Simulation summary

| compound | symmetry | theory | result | measured |
|---|---|---|---|---|
| BeCs3I5 | I4/mcm | DFT-r2SCAN | ρ 4.12 g/cc; ΔE vs. competing phases -2 meV/atom; energy of cohesion 2.80 eV per atom | - |
| barium trisulfide | P-42_1m | DFT-r2SCAN | ρ 3.85 g/cc; ΔE vs. competing phases -28 meV/atom; energy of cohesion 4.01 eV per atom | density 3.94 g/cm³ (single crystal, X-ray density, X-ray diffraction) |
| Fe2P-type Pt2Ge | P-62m | DFT-r2SCAN | ρ 16.55 g/cc; ΔE vs. competing phases 67 meV/atom; energy of cohesion 5.42 eV per atom; Fermi-level density of states 0.18 per eV per atom | - |
| lithium permanganate | Cmcm | DFT-r2SCAN | ρ 2.93 g/cc; ΔE vs. competing phases 146 meV/atom; energy of cohesion 4.20 eV per atom | - |
| Ni2LaGe2 | I4/mmm | r2SCAN+rVV10 | ρ 7.79 g/cc; ΔE vs. competing phases -26 meV/atom; energy of cohesion 5.15 eV per atom; Fermi-level density of states 0.78 per eV per atom | - |
| Sn3ZnCuP5 | C2 | r2SCAN+rVV10 | ρ 4.75 g/cc; ΔE vs. competing phases 4 meV/atom; energy of cohesion 3.57 eV per atom | - |
| Bi(CO3)(OH) | Pna2_1 | DFT-r2SCAN | ρ 4.97 g/cc; ΔE vs. competing phases 41 meV/atom; energy of cohesion 4.68 eV per atom | - |
| PdPt2S6 | R-3m | r2SCAN+rVV10 | ρ 6.72 g/cc; ΔE vs. competing phases 35 meV/atom; energy of cohesion 4.28 eV per atom | - |
| rhombohedral bismuth telluride | R-3m | optB88-vdW | ρ 7.39 g/cc | density 7.862 g/cm³ (tellurobismuthite, Bi2Te2S type, 298 K, X-ray diffraction) |
| KAs4O6I | P6/mmm | r2SCAN+rVV10 | ρ 4.29 g/cc; ΔE vs. competing phases -38 meV/atom; energy of cohesion 4.05 eV per atom | - |
| AlInPbSe3 | P3m1 | optB86b-vdW | ρ 6.38 g/cc; ΔE vs. competing phases 111 meV/atom; Fermi-level density of states 0.12 per eV per atom | - |
| ReNaP2 | P6_3/mmc | r2SCAN+rVV10 | ρ 6.66 g/cc; ΔE vs. competing phases -14 meV/atom; energy of cohesion 4.53 eV per atom | - |